Calculated properties

Crystal & Case & Functional & Remark & Result \\
\hline
bare a-HfO$_2$ & reaction [C6H6N]* + Ru(tmm)(CO)3 → [C6H6N]Ru(tmm)(CO)2* + CO (Ru(tmm)(CO)3 = tricarbonyl(trimethylenemethane)ruthenium) at a full inhibitor layer of aniline (bound by aniline → C6H6N* + H*; 1.7 per nm²), less one molecule per cell,, 1.19 nm² supercell & HSE06-D3(BJ)//r²SCAN+rVV10 & not checked against measurements; an unconfirmed saddle; one patch of a glass that a learned potential made; the reference layer relaxed to a lower form & transition-state level, with the zero of energy at the separated reactants 0.55 eV; ΔE‡ (from the adsorbed state) 1.69 eV \\
clean Ru(0001) & reaction Ru(EtCp)2 → C14H17Ru* + H* (by C-H scission; Ru(EtCp)2 = bis(ethylcyclopentadienyl)ruthenium) at a full inhibitor layer of butyl(dimethylamino)dimethylsilane (bound by SiMe2(nBu)(NMe2) → SiC8H20N* + ½ H2; 1.9 per nm²), 1.57 nm² supercell & optB88-vdW//r²SCAN+rVV10 & not checked against measurements; an unconfirmed saddle; the inhibitors move aside, over an unknown barrier & transition-state level, with the zero of energy at the separated reactants 0.30 eV; ΔE‡ (from the adsorbed state) 1.40 eV; change in transition-state energy due to the inhibitor (inhibited − uninhibited, most favorable site on each) 1.97 eV \\
clean Cu(111) & reaction CoCp(CO)2 → Co(C5H5)(CO)* + CO* (CoCp(CO)2 = dicarbonyl(cyclopentadienyl)cobalt) at a full inhibitor layer of aniline (bound by aniline → C6H6N* + ½ H2; 5.4 per nm²), 1.48 nm² supercell & r²SCAN+rVV10 & not checked against measurements; a surface atom is drawn up, over an unknown barrier; from a constrained structure, not a true saddle & transition-state level, with the zero of energy at the separated reactants 2.99 eV; ΔE‡ (from the adsorbed state) 3.40 eV; change in transition-state energy due to the inhibitor (inhibited − uninhibited, most favorable site on each) 4.06 eV \\
clean W(110) & reaction [C4H9S]* + SiH(NMe2)3 → NMe2* + [C4H9S]SiH(NMe2)2 (SiH(NMe2)3 = tris(dimethylamino)silane) at a full inhibitor layer of butanethiol (bound by BuSH → C4H9S* + ½ H2; 6.1 per nm²), less one molecule per cell,, 1.48 nm² supercell & rev-vdW-DF2//r²SCAN+rVV10 & not checked against measurements; from a constrained structure, not a true saddle; the reference layer relaxed to a lower form & transition-state level, with the zero of energy at the separated reactants 4.19 eV; ΔE‡ (from the adsorbed state) 4.69 eV \\
amorphous SiO$_2$ with 4.1 OH/nm² & reaction O-H* + HfCl4 → O-HfCl3* + HCl at a full inhibitor layer of phenol (bound by phenol + OH* → C6H5O* + H2O; 4.1 per nm²), less one molecule per cell,, 1.45 nm² supercell & r²SCAN+rVV10 & not checked against measurements; one patch of a glass that a learned potential made; the slab has a lower form & transition-state level, with the zero of energy at the separated reactants 0.66 eV; ΔE‡ (from the adsorbed state) 1.29 eV; change in transition-state energy due to the inhibitor (inhibited − uninhibited, most favorable site on each) 1.39 eV; ΔE$_r$ for forming the adsorbed products from the non-interacting reactants 0.11 eV; ΔE$_r$ for non-interacting reactants going to non-interacting products 0.16 eV \\
bare TiN(100) & reaction Mo(MeCp)(CO)2(NO) → O* + C8H7MoNO2* (Mo(MeCp)(CO)2(NO) = dicarbonyl(methylcyclopentadienyl)(nitrosyl)molybdenum) at a full inhibitor layer of aniline (bound by aniline → C6H6N* + ½ H2; 4.5 per nm²), 1.78 nm² cell & optB88-vdW//r²SCAN+rVV10 & not checked against measurements; from a constrained structure, not a true saddle & transition-state level, with the zero of energy at the separated reactants 3.01 eV; change in transition-state energy due to the inhibitor (inhibited − uninhibited, most favorable site on each) 5.13 eV \\